CeHf3O8 [P1, triclinic], Hf vacancy, at (0.48, 0.51, 0.95), Wyckoff 1a by r2SCAN with HSE06 band edges => unpaired electron count at charge -4 0.00
Rb4Mg3H10 [Cmce, orthorhombic], Li at the Mg position, 4a site at x = 0, y = 0, z = 0, in equilibrium with the competing phases the host would decompose into by r2SCAN with HSE06 band edges => formation energy for EF in the middle of the band gap 1.26 eV
(10-1)-oriented Ta12MoO33 surface [C2, monoclinic], outermost layer O, subsurface half a plane of Ta, half a plane of O, O (out of 3 O), half a plane of Ta, 2 O (out of 3 O), half a plane of O, half a plane of Ta and O by r²SCAN => Δz of surface O (positive away from the slab center) 0.23 angstrom
B3 magnesium selenide, Cu at the Mg position by HSE => E(+1/0) - E_VBM 0.20 eV, donor ionization energy (+1/0) 3.47 eV, acceptor ionization energy (0/−1) 1.52 eV, E_CBM - E(0/−1) 2.14 eV
monoclinic hafnium oxide, Ti in an interstitial position by r2SCAN with HSE06 band edges => E_ZPL (hole capture, initial charge +2) 3.11 eV, Franck–Condon relaxation energy on hole trapping by the +2 charge state 0.85 eV, average phonon energy for hole capture in charge state +2 62 meV, lower limit of the Huang-Rhys parameter for hole capture at q = +2 13.8, classical hole capture barrier from the configuration coordinate diagram (initial charge +2) 1.50 eV, peak photon energy emitted if hole capture by the +2 charge state is radiative 2.26 eV
Cu2HgSnSeS3 [Cm, monoclinic], Co at the Sn position by r2SCAN with HSE06 band edges => unpaired electron count at charge +1 0.00, unpaired electron count at charge -1 4
α-silicon nitride, P at the N position, direct coordinates 0.0 0.69 0.04, Wyckoff symbol 6c by DD-RSH-CAM (remark: further charges may be stable) => E(+4/+3) - E_VBM 0.21 eV, E_CBM - E(+4/+3) 7.08 eV, E(+3/+2) - E_VBM 0.27 eV, E_CBM - E(+3/+2) 7.02 eV, E(+2/+1) - E_VBM 1.20 eV, E_CBM - E(+2/+1) 6.10 eV
sodium metaphosphate [P-1, triclinic], Na vacancy, Wyck. 2i, x/a = 0.06, y/b = 0.25, z/c = 0.28 by HSE (remark: further charges may be stable) => acceptor ionization energy (0/−1) 0.94 eV, E_CBM - E(0/−1) 6.26 eV
orthorhombic-I zirconia, neutral O vacancy, 8c site (0.0, 0.02, 0.74), under O-rich conditions by r²SCAN => ΔEf 6.24 eV
(0001)-oriented MgSb4Te7 surface [P-3m1, trigonal], outermost layer Te, subsurface Sb, Te and Mg, from the bulk band edges by HSE => ionization potential 4.70 eV
(101)-oriented LaPtZn3 surface [Cmcm, orthorhombic], outermost layer half a plane of LaPtZn, subsurface Zn by r²SCAN => isotropic surface stress f (tensile positive) -0.2 N/m
C40 chromium disilicide, Sb at the Si position, in the growth limit that most favours this defect by r2SCAN with HSE06 band edges (remark: further charges may be stable) => defect formation energy at the valence band maximum (q = +1) 2.56 eV
(001)-oriented Ge(TeO3)2 surface [P2_1/c, monoclinic], outermost layer half a plane of O, subsurface half a plane of Ge, half a plane of O and O, from the bulk band edges by HSE => electron affinity 3.17 eV
GeSiS3 [P2_1/c, monoclinic], Si vacancy by r2SCAN+rVV10 with HSE06 band edges (remark: further charges may be stable) => zero-phonon line for electron capture in charge state -1 1.86 eV, reorganisation energy λ for electron capture by a centre of charge -1 0.56 eV, average phonon energy ⟨ħω⟩ for electron trapping at a defect of charge -1 37 meV, lower limit on the Huang–Rhys factor for electron capture by a center of charge -1 15.1, classical barrier height Eb for radiationless electron capture at defect charge -1 0.75 eV, PL peak position for radiative electron capture by the -1 charge state 1.30 eV
AgPS3 [C2/m], neutral Ag vacancy, Ag-rich by r²SCAN => unrelaxed defect formation energy 1.10 eV
(0001)-oriented rhombohedral LaNiO3 surface, outermost layer Ni, subsurface LaO3 and, on the other side, outermost layer LaO3, subsurface Ni by r²SCAN => mean surface energy γ 1.70 J m-2, mean direction-averaged surface stress (tensile positive) -0.1 N/m
Na2PtSe2 [Cmc2_1, orthorhombic], Fe at the Pt position by r2SCAN with HSE06 band edges => luminescence band width at room temperature for capture of an electron by the defect with charge +1 0.34 eV
hafnon (hafnium silicate), As in an interstitial position by r2SCAN with HSE06 band edges (remark: further charges may be stable) => E(+5/+3) - E_VBM 1.75 eV, E_CBM - E(+5/+3) 5.49 eV, E(+3/+1) - E_VBM 3.21 eV, E_CBM - E(+3/+1) 4.03 eV, E(+1/0) - E_VBM 4.10 eV, donor ionization energy (+1/0) 3.15 eV
MgZr2F10 [C2/c, monoclinic], neutral Mg vacancy, μ_Mg at the Mg-rich limit by r²SCAN => variation of the total magnetic moment 0.0 μ_B
(11-20)-oriented YbRu3B2 surface [P6/mmm, hexagonal], outermost layer half a plane of Ru, subsurface YbRuB2 by r²SCAN => isotropic surface stress f (tensile positive) 0.4 N/m
Ba2Mn2As2O [C2/m], (20-1) surface, ending in As over Mn, from the bulk band edges by r²SCAN => electron affinity 3.22 eV
TlTi5Se8 [C2/m], (20-1) surface, ending in half a plane of Tl over Se by r²SCAN => local moment on the titanium atoms nearest the surface 0.38 μ_B
molybdenite (molybdenum disulfide) [P6_3/mmc, hexagonal], defect pair of W at the Mo position and F at the S position by r²SCAN => E(+1/0) - E_VBM 0.41 eV, acceptor ionization energy (0/−1) 1.06 eV
barium magnesium carbonate [R-3c, rhombohedral], O vacancy by r2SCAN with HSE06 band edges => E(+2/0) - E_VBM 2.68 eV, E_CBM - E(+2/0) 3.60 eV, acceptor ionization energy (0/−1) 5.29 eV, E_CBM - E(0/−1) 0.99 eV, E(−1/−2) - E_VBM 6.20 eV, E_CBM - E(−1/−2) 0.08 eV
tetragonal MnFeAs [P4/nmm, tetragonal], single Fe ↔ Mn site swap, charge: 0 by r²SCAN => antisite pair formation energy (nearby sites) 0.47 eV
wurtzite gallium nitride, defect pair of In at the Ga position and C at the Ga position by r²SCAN => E(+2/+1) - E_VBM -0.01 eV, E(+1/0) - E_VBM 2.29 eV
C28H16Cu2FeN12 [P-1, triclinic], Si at the N position, Wyck. 2i, x/a = 0.12, y/b = 0.09, z/c = 0.86 by r2SCAN+rVV10 with HSE06 band edges => unpaired electron count at charge 0 1, unpaired electron count at charge -1 0.00
(101)-oriented Ga2GeSe surface [I-42d, tetragonal], outermost layer half a plane of Ga, subsurface Se, from the bulk band edges by r²SCAN => electron affinity 4.21 eV
(101)-oriented MgIn2SnAs4 surface [I-42m, tetragonal], outermost layer half a plane of Mg, subsurface As by r2SCAN+rVV10 => Δz of surface Mg (positive away from the slab center) -0.88 angstrom
Tm3B5O12 [Pmna, orthorhombic], Zr at the Tm position, Wyckoff 4e, x = 0.13, y = 0, z = 0 by r2SCAN with HSE06 band edges (remark: 4f levels left out) => E(+1/0) - E_VBM 4.91 eV, donor ionization energy (+1/0) 2.26 eV, acceptor ionization energy (0/−1) 7.09 eV, E_CBM - E(0/−1) 0.08 eV
ordered TiGe1.5Si0.5 [C222_1, orthorhombic], Ta at infinite dilution by r²SCAN (remark: it replaces Ti) => enthalpy of solution at saturation 0.00 eV, solute misfit volume 0.5 Å³ per solute atom
LiNbO3-type magnesium titanate [R3c, rhombohedral], Li at the Mg position by r2SCAN with HSE06 band edges => E(+3/+2) - E_VBM 0.74 eV, E_CBM - E(+3/+2) 4.37 eV, acceptor ionization energy (0/−1) 0.93 eV, E_CBM - E(0/−1) 4.18 eV